- Ag2NiTi2Se6 in P-31m: DFT-r2SCAN E_f -0.76 eV atom⁻¹
- Tl3Sc2SbSe6 in C2/m: r2SCAN+rVV10 E_f -1.10 eV atom⁻¹
- Sr2P2TeO9 in P-1: DFT-r2SCAN E_f -2.60 eV atom⁻¹
- orthorhombic ZrCoIr in #74: DFT-r2SCAN E_f -0.59 eV atom⁻¹
- SrScPt2Ga2 in P-3m1: DFT-r2SCAN E_f -1.05 eV atom⁻¹
- triclinic Rb2CuPu3O12 in #2: r2SCAN+U E_f -2.17 eV atom⁻¹
- cubic BaAuSi in #198: DFT-r2SCAN E_f -0.70 eV atom⁻¹
- triclinic Li2WSi2O7 in #2: r2SCAN+U E_f -2.62 eV atom⁻¹
- monoclinic NaCdF4 in #14: DFT-r2SCAN E_f -2.18 eV atom⁻¹
- monoclinic La8CoPt2 in #12: DFT-r2SCAN E_f -0.48 eV atom⁻¹
- PbGaCl3 in C2/m: r2SCAN+rVV10 E_f -1.15 eV atom⁻¹
- tetragonal La2Pt4GaSi3 in #115: DFT-r2SCAN E_f -1.17 eV atom⁻¹
- cubic Rb2RuBr6 in #225: r2SCAN+rVV10 E_f -1.17 eV atom⁻¹
- ZnFeO3 in P-1: r2SCAN+U E_f -1.43 eV atom⁻¹
- orthorhombic MoCoAs in #62: DFT-r2SCAN E_f -0.12 eV atom⁻¹
- orthorhombic GdOS in #64: DFT-r2SCAN E_f -2.83 eV atom⁻¹